DFT results

With TASK, we obtain for H interstitial near the o-Hf0.5Zr0.5O2(100)/a-Al2O3 interface (distance to interface 2 = 5.4 Å, in a-Al2O3, CN(O) = 1 at q = +1, CN(Al) = 2 at q = -1) (remark: one site in one model; its depth differs with its charge; the same calculation in HSE06 missed its lab check) a defect charge transition energy (+1/-1) above the valence band edge of orthorhombic Hf0.5Zr0.5O2 of 3.49 eV.